Computed values

rev-vdW-DF2 run on Cr3Si-type Mo3Sn finished: electronic density of states near the Fermi level (within about 0.2 eV) = 0.572 states/eV per atom
mBEEF run on Co2NiAl (P4/mmm), uniaxially strained by -3% along [110], zero transverse strain finished: electronic density of states near the Fermi level (within about 0.2 eV) = 0.486 states/eV per atom, mean Fermi speed = 3.080 10⁵ m/s, spin polarization near E_F = -55.67 %, largest on-site spin moment = 1.578 Bohr magnetons, strain-induced change in total energy = 14.02 meV per atom, tension-positive uniaxial stress = -13.87 GPa
LDA run on Hf2RhNiCu2Al2 (P-4m2) finished: electronic density of states near the Fermi level (within about 0.2 eV) = 0.556 states/eV per atom
LDA run on NbRuIrCo (Pmmm) finished: electronic density of states near the Fermi level (within about 0.2 eV) = 0.888 states/eV per atom, mean Fermi speed = 3.986 10⁵ m/s
LDA run on Zr3NbC2N2 (P-6m2) finished: electronic density of states near the Fermi level (within about 0.2 eV) = 0.362 states/eV per atom
HSE06+D3(BJ) run on SnNI (P4/nmm), same cell size and shape as CeNI finished: electronic density of states near the Fermi level (within about 0.2 eV) = 0.306 states/eV per atom
LDA run on LaScNi2Ga2 (P-3m1), same cell size and shape as LaScNi2Sn2 (remark: doubtful: a control may not isolate what it is meant to, or may not be quite as described) finished: electronic density of states near the Fermi level (within about 0.2 eV) = 0.874 states/eV per atom
BEEF-vdW run on inverse Heusler Mn2RuSn (F-43m) finished: electronic density of states near the Fermi level (within about 0.2 eV) = 1.012 states/eV per atom, mean Fermi speed = 2.073 10⁵ m/s, spin polarization near E_F = -50.79 %, largest on-site spin moment = 3.483 Bohr magnetons